Computed values

At the DFT-r2SCAN level, a (0001) slab of yttrium hafnium nitride (YHf₂N₃) (P3̄m1, trigonal) shows an electron work function of 3.61 eV.

According to DFT-r2SCAN, a (031) slab of palladium boride (Pd₃B) (Pnma, orthorhombic) has an electron work function of 4.96 eV.

At the DFT-PBEsol level, the (170) surface of LaIrIn2 (Cmcm) shows an electron work function of 3.49 eV.

At the r2SCAN+rVV10 level, the (111) surface of Ni3Si (Pm-3m) (no spin) shows an electron work function of 5.17 eV.

According to r2SCAN+rVV10, a (110) slab of lanthanum indium telluride (La₂InTe) (P4/mmm, tetragonal) has an electron work function of 2.98 eV.

According to DFT-r2SCAN, a (103) slab of intermetallic Ta₅Mn₃ (P4/mmm, tetragonal) (non-spin-polarized) has an electron work function of 4.51 eV.

At the DFT-r2SCAN level, a (310) slab of A15 Nb₃Sb shows an electron work function of 3.91 eV.

According to DFT-r2SCAN, a (100) slab of intermetallic LaMg₄Ag₂ (P4₂/mnm, tetragonal) has an electron work function of 3.06 eV.